Calculated properties

At the ωB97M-V//PBE0-D3(BJ) level, the gas-phase reaction CH3F → CH3 + F shows a BDE at 298 K of 461.4 kJ/mol, a G(products) − G(reactants) at 298 K and 1 bar of 422 kJ/mol, a G(products) − G(reactants) at 500 K and 1 bar of 395 kJ/mol and a G(products) − G(reactants) at 700 K and 1 bar of 366 kJ/mol.
According to HSE06, a Be dopant on a C site in 4H-silicon carbide (on the quasi-cubic site of C, net spin 2 μB at charge +2 and 3 μB at charge +1, in a metastable form at charge +2) (remark: it has rearranged away from the named sites; one charge is never the lowest (negative U); such values missed their lab check) has a relaxation energy in charge state +2, from the equilibrium geometry of charge state +1 of 1.09 eV and a relaxation energy in charge state +1, from the equilibrium geometry of charge state +2 of 1.15 eV.
According to scalar-relativistic LDA, an isolated K⁰–Te⁰ atom pair (lowest electronic state found, relative to the separate atoms) (remark: not checked against measurements) has an interaction energy ΔE_int at 0.25 Å of 10173.9 eV, an interaction energy ΔE_int at 0.3 Å of 6694.7 eV, an interaction energy ΔE_int at 0.35 Å of 4514.1 eV, an interaction energy ΔE_int at 0.4 Å of 3170.6 eV, an interaction energy ΔE_int at 0.45 Å of 2305.7 eV and an interaction energy ΔE_int at 0.5 Å of 1729.2 eV.
At the r²SCAN+rVV10 level, N_S in free-standing monolayer 2H-MoS2 under 4% biaxial tensile strain (remark: not checked against measurements) shows a charge-neutral formation energy with respect to N2 gas and α-sulfur of 2.14 eV.
According to r²SCAN on r²SCAN+rVV10 geometries, a C atom (in C9H24HfN3; bonded to 3 H and C; one of 3 alike) of the adsorbed product of the step Si-H* + Hf(NEtMe)4 → Si-Hf(NEtMe)3* + HNEtMe on H-terminated Si(100)-(2×1) (one H per dimer atom) (coverage 0.85 per nm²) (remark: the product may have lower forms) has a Q_Bader of C (ground state) of -0.05 e, a final-state partial charge on C from Bader analysis, including the charge of the core hole of -1.08 e, an increase in the adsorbate's Bader electron population with the core hole (an overestimate of the charge transfer) of 0.15 and an initial-state C 1s CLS range over like atoms (max − min) of 0.05 eV.
At the PBE0-D3(BJ)//ωB97X-D3(BJ) level, the gas-phase dissociative ionization e⁻ + Mg(NH2)(NEt2) → Mg(NEt2) + NH2⁺ + 2 e⁻ (remark: not checked against measurements) shows a thermochemical threshold at 0 K of 14.52 eV.
According to optB88-vdW//r²SCAN+rVV10, the reaction O-H* + MoO2(acac)2 → O-MoO2(acac)* + Hacac (MoO2(acac)2 = bis(acetylacetonato)dioxomolybdenum) on amorphous Ta2O5 surface bearing 4.7 OH groups per nm² (1.27 nm² cell) (remark: r2SCAN+rVV10 missed its lab check on barriers; a higher saddle may lie on the way; a lower path may exist; one patch of a glass that a learned potential made; the slab has a lower form) has an activation energy Ea referenced to the adsorbed state of 0.25 eV and a ΔETS (vs. separated reactants) of -1.84 eV.
According to B2GP-PLYP-D3(BJ)//ωB97X-D3(BJ), the gas-phase dissociative electron attachment e⁻ + InCl3(NCMe) → InCl2(NCMe)⁻ (as loosely held pieces) + Cl (NCMe: acetonitrile) (remark: not checked against measurements) has a thermochemical threshold at 0 K of 0.69 eV.
According to r²SCAN+rVV10//rev-vdW-DF2, SiClI3 adsorbed on Si-terminated ZrSi2(021) (axes c < a < b) (remark: the same calculation in rev-vdW-DF2 missed its lab check; some starts fell apart, so it may be short-lived) has an energy of adsorption (negative = exothermic) of -0.67 eV and a reaction energy of formation from gaseous HCl, SiH4, HI and H2 of -3.53 eV.
At the r²SCAN level, the As interstitial in cuprite cuprous oxide (remark: this charge state isn't settled) shows a minimum As–O interatomic distance in charge state +1 of 1.91 angstrom, a minimum As–Cu interatomic distance in charge state 0 of 2.30 angstrom and a minimum As–Cu interatomic distance in charge state -1 of 2.28 angstrom.
At the RPBE//rev-vdW-DF2 level, the reaction H2* → 2 H* on Al-terminated RuAl(100) precovered with 14.9 F per nm² (1.07 nm² cell) (remark: the surface itself rearranges) shows a forward barrier Ea,fwd, referenced to the adsorbed reactant of 2.00 eV, an activation energy of the reverse reaction from the separately adsorbed products of 2.42 eV, a transition-state energy referenced to the vapor-phase reactant of 2.00 eV and a difference in gas-referenced transition-state energy between the covered and clean surfaces (covered − clean) of 1.02 eV.
At the harmonic transition-state theory on rev-vdW-DF2 level, bond scission in CH3Cl* yielding CH3* + Cl* on Si-terminated HfSi(210) (axes chosen so that b < c < a) (remark: this method missed its lab check on barriers) shows a log10 of the rate constant of the forward reaction in s⁻¹ at 200 °C of 5.9, a log10 of the rate constant of the forward reaction in s⁻¹ at 300 °C of 7.1, a log10 of the rate constant of the forward reaction in s⁻¹ at 400 °C of 8.0, a log10 of the reverse rate constant in s⁻¹ at 300 °C, per site at unit coverages of -4.2 and a log10 of the reaction probability per gas-surface collision at 300 °C of -1.6.